{"compound": "Li2BaPd2", "space_group": "I4/mmm", "method": "r2SCAN", "density ρ [g/cc]": 5.64, "crystal binding energy relative to isolated atoms [eV atom⁻¹]": 3.09, "density of states at the Fermi level [per eV per atom]": 0.166}
{"compound": "NaLiS", "space_group": "No. 129", "method": "HSE06", "net magnetization [μB/atom]": 0.00}
{"compound": "NV⁻ in 3C-SiC at (+1, +1, +1)% strain, 3.55% ¹³C and 0.5% ²⁹Si", "method": "r2SCAN with broken-symmetry determinants", "E_singlet − E_triplet [eV]": 0.19}
{"compound": "Ge, doped with 10^20.1 cm⁻³ Ga, grown at 650 °C", "method": "VASP (PBEsol)", "remark": "in holes, at the solubility limit", "log₁₀ of the upper limit on doping in cm⁻³": 20.80}
{"compound": "Cu4TeI2 (0001) surface", "space_group": "No. 164", "method": "HSE06, with the vacuum from r2SCAN+rVV10", "HSE06-calculated ionization energy (IE) [eV]": 4.31, "electron affinity χ of the lowest-energy surface calculated with HSE06 [eV]": 2.71}
{"compound": "Tl in a dilute Ag–Tl alloy at 110 °C", "method": "Our DFT code (LDA)", "relaxation volume of the impurity atom [Å³]": 7.00, "pre-exponential frequency factor [THz]": 1.51, "diffusion activation energy Q_solute [eV]": 1.74, "log₁₀ D_solute (cm²/s)": -24.99}
{"compound": "GaIn3As3Sb (ε = −2%)", "method": "VASP (mBJ)", "log10(direct Auger coefficient Cn) [cm⁶/s]": -26.80, "log10 of the direct Auger recombination coefficient for holes [cm⁶/s]": -26.66, "energy offset of the lowest satellite valley (X or L) [eV]": 0.462}
{"compound": "Si: silicon with 2 C, 1 N and 1 H added, and 1 Si removed, structure e2b43f", "method": "Our DFT code (PBEsol)", "net change in energy since the start [eV]": -0.58}
{"compound": "CaPbCl6", "space_group": "P312", "method": "r2SCAN+rVV10", "cell volume per atom [Å³/atom]": 29.4}
{"compound": "TlAlF4", "space_group": "No. 15", "method": "r2SCAN+rVV10", "net magnetization [μB/atom]": 0.00}
{"compound": "BaSrIr", "space_group": "No. 216", "method": "PBE", "net magnetization [μB/atom]": 0.00}
{"compound": "Sr3AlO4F", "space_group": "No. 140", "method": "r2SCAN+U ΔSCF, scaled to measurement", "est. lowest Eu(II) 4f-to-5d transition energy in absorption [eV]": 2.61}
{"compound": "BN: monolayer hexagonal BN with 3 C added and 1 N removed, structure c4e534", "method": "r2SCAN", "net change in energy since the start [eV]": -0.24}
{"compound": "Ba3Cd2Zn4O9", "space_group": "No. 12", "method": "r2SCAN", "net magnetization [μB/atom]": 0.00}
{"compound": "Ce-doped {Ca11Tb1}[Hf7Mg1](Al7Si5)O48", "method": "ΔSCF with PBEsol", "energy of the emitted photon [eV]": 2.681}
{"compound": "ordered Rb2Mg0.5Cd0.5O2", "space_group": "No. 23", "method": "DD-r2SCANH with spin-orbit coupling", "DD-r²SCANH direct–fundamental gap difference Eg,dir − Eg [eV]": 0.09}
{"compound": "La2BiO2", "space_group": "I4/mmm", "method": "r2SCAN", "net magnetization [μB/atom]": 0.00}
{"compound": "Ba2Sc2Cu7", "space_group": "No. 164", "method": "r2SCAN", "E_form [eV atom⁻¹]": -0.08}
{"compound": "Ag2BeCl4", "space_group": "No. 227", "method": "r2SCAN", "self-trapped hole (STH) binding energy [eV]": 0.48, "energy of the self-trapped hole level above the valence band maximum [eV]": 1.27, "hole polaron migration barrier [eV]": 0.12}
{"compound": "Rb4H3Cl", "space_group": "No. 229", "method": "r2SCAN+rVV10", "density ρ [g/cc]": 3.14, "energy relative to the most stable decomposition products [meV atom⁻¹]": 44, "crystal binding energy relative to isolated atoms [eV atom⁻¹]": 2.19}
{"compound": "ZnTeO4", "space_group": "No. 14", "method": "HSE06", "computed smallest direct gap [eV]": 2.51}
{"compound": "CeNiBC", "space_group": "No. 129", "method": "PBEsol", "Hubbard-I promotion energy of an f electron into empty conduction states [eV]": 0.5}
{"compound": "LiMgAs (111) surface", "space_group": "No. 216", "method": "r2SCAN+rVV10", "remark": "may be polar", "γ_surf [J m-2]": 0.82}
{"compound": "AcInSi", "space_group": "I41md", "method": "r2SCAN", "net magnetization [μB/atom]": 0.00}